Cr5AlC4 (P63/mmc), double counting: fixed, bands: r2scan, kelvin: 600 / r²SCAN+DMFT at 600 K with a fixed double counting / share of the density of states projected onto magnetic ions at the poorer gap edge in dynamical mean-field theory (0 if there is no gap or a wide band sets it) 0.00 %
YRhWO$_{6}$ (P2$_{1}$/c) / r²SCAN+rVV10 / computed E$_{gap}$ 1.34 eV
Cu3NiO5 (C2/c) / r²SCAN+U / D$_{calc}$ 5.94 g/cm³ / energy above the convex hull of competing phases 16 meV per atom
Y$_{2}$C$_{3}$Sb (C2/m) / r²SCAN+rVV10 / D$_{calc}$ 5.11 g/cm³ / energy above the convex hull of competing phases 113 meV per atom / atomisation energy per atom 6.34 eV per atom / total density of states (TDOS) at E$_{F}$ 0.29 per eV per atom
Li$_{3}$Nb$_{6}$O$_{11}$ (P-3m1) / r²SCAN (remark: the magnetic order is undecided) / largest atomic magnetic moment 0.17 μB / magnetization 0.15 T / spin polarization ratio at the Fermi energy (absolute value) 95 % / E(lowest non-FM order) − E(FM) 0.0 meV per magnetic atom
K$_{4}$Mg$_{2}$TiIrO$_{6}$F$_{6}$ (I4/mmm) / r²SCAN+rVV10 / largest atomic magnetic moment 0.94 μB / magnetization 0.00 T / E(lowest non-FM order) − E(FM) -68 meV per magnetic atom
Zn$_{2}$SnSb$_{2}$ (C2/m), (310) surface / r²SCAN+rVV10 / surface energy 0.58 J/m^2
TaMn (R-3m) / r²SCAN / bulk elastic modulus 154 GPa